First-principles data

crystal & symmetry & system & functional & result \\
\hline
Rb4K2Zr2Se2BrClF8 & P4mm & - & r²SCAN & density 3.32 g/cm3; energy above the lowest-energy combination of other phases 27 meV atom⁻¹; atomization energy per atom 4.47 eV/atom \\
CoPt4Be3 & I4/mmm & - & r²SCAN & formation energy -0.53 eV/atom \\
CoFeF5 & P-1 & - & r²SCAN+U & bulk modulus 66 GPa \\
CdPo & P42/mnm & (110) surface & r²SCAN & surface energy γ 0.18 J m⁻² \\